Computed values

1. oxygen vacancy (V_O) close to the interface between amorphous Al₂O₃ and amorphous SiO₂, within a-Al₂O₃, 3.2 Å beyond interface 2, first shell of 3 Al: TASK (remark: one site in one model; a metastable level in HSE06; not converged with the cell's size; an unsure charge correction; a lower structure may be missing; the same calculation in HSE06 missed its lab check) defect level (+2/+1) above E_V of a-Al₂O₃ 3.69 eV